DFT results

Cl-doped Ir(100) (one substitutional dopant, site 1.8 Å below the surface) / rev-vdW-DF2 (remark: the real surface reconstructs, unlike this one; metastable, as the impurity lies over 1 eV lower away from the site) / height h of Cl above the top atoms of the bare surface: -2.18 Å / displacement Δr of Cl from its nominal lattice site: 0.60 Å / distance between Cl and the closest Ir atom: 2.34 Å / Bader net atomic charge Q(Cl): -0.24 e / largest host-lattice atomic displacement u_max: 0.13 Å